Calculated properties

Compound & Space group & Case & Functional & Remark & Result & expt. \\
\hline
Rh2Sn & Pnma, #62 & (001) surface plane, film thickness 12.0 Å & r2SCAN & - & average nearest-neighbour interatomic distance 2.644 Å; film thickness measured between the outermost atomic centers 10.58 Å; minimum distance between any two atoms 2.516 Å & - \\
zinc-blende InAs & F-43m & Hg substituting for In, 1 in 16 & HSE06 & - & theoretical largest eigenvalue gap in the neighborhood of the Fermi level 0.225 eV; theoretical HOMO-LUMO energy gap ΔEHL 0.000 eV & undoped InAs (F-43m): band gap 0.35 eV (bulk) \\
CoPd2Ni & R3m, #160 & - & EAM (force field) & - & incompressibility 173 GPa & - \\
MoCr & Fd-3m, #227 & (111) surface plane, film thickness 13.8 Å & PBEsol & - & γ_surf 3.37 J m-2 & - \\
WIr8 & I4/mmm, #139 & (001) surface plane, film thickness 5.8 Å & LDA & doubtful: it includes the strain energy of another functional's geometry & γ_surf 4.17 J m-2 & - \\
TiAuAl2 & P4/mmm, #123 & Zr at the Ti position (Zr_Ti), 25% Zr doping & MS2 & - & DOS within ~0.4 eV of EF 0.445 states/eV per atom & - \\
BaTiF5 & C2/c & neutral F vacancy (site 2 of 3), 42-atom cell, from the pure elements & SevenNet-0 (machine-learned potential) & - & E_f 5.50 eV & - \\
CsBr & - & (10-10) surface slab, approx. thickness 13 Å, K instead of the outermost Cs & HSE06 & - & IP 6.18 eV & - \\